WC gives CsPbBr3 (#63) (ε_[100] = +2%, uniaxial) a calculated energy gap of 2.65 eV.
HSE06 gives Hg2SnSiP4 (#40) (remark: doubtful: it includes the strain energy of another functional's geometry) a total energy with respect to the I-4-ordered phase of 43.49 meV/atom.
PET-OMat-S (machine-learned potential) predicts that Ir5GaAl4 (#123) has a formation energy of -0.84 eV per atom.
vdW-DF2 gives ZrIr2Si (#63) (-1.5% biaxial strain parallel to (010)) a N(E) within ~0.2 eV of EF of 0.566 states/eV per atom.
r²SCAN gives GaAl5P4As2 (Cm) (-2% biaxial strain in the (001) plane) a harmonic average of the effective mass of holes over crystal directions of 0.391 mₑ, a strain energy Es of 8.728 meV/atom and an average in-plane stress (tensile positive) of -3.353 GPa.
PET-MAD-S 1.6 (machine-learned potential) predicts that TaNb2Si6 (#1) has a total energy with respect to the C222-ordered phase of 0.042 meV/atom.
MACE-MPA-0 (machine-learned potential) predicts that Au4AgCuAl2 (R-3m) has an elastic constant C44 of 14.54 GPa, a νH of 0.450, a polycrystalline P-wave velocity of 3.264 km s⁻¹, a speed of sound (shear waves, polycrystal) of 0.987 km s⁻¹ and a Debye temperature from elastic constants of 131.8 K.
PET-OMat-S (machine-learned potential) predicts that YCrRh6 (#123) has a min. optical phonon freq. at Γ (imag. as negative) of 78.93 cm-1.
BLYP predicts that Cu2InAlO4 (#10) (remark: doubtful: it includes the strain energy of another functional's geometry) has a formation energy of -1.62 eV per atom.
PBEsol gives MnPtCuAl (#216) (up-up-down-down spin configuration) a N(E) within ~0.4 eV of EF of 0.532 states/eV per atom and a maximum atom-resolved spin moment of 3.486 μ_B.
HSE06+D3 predicts that CH4N2Se (Pmc21) (+3.6% shear strain between [100] and [001]) has a calculated energy gap of 4.04 eV.
r²SCAN+rVV10 predicts that La2PbI2 (#166) (+1% biaxial strain parallel to (001)) has a mean atomic volume of 41.0 Å3/atom.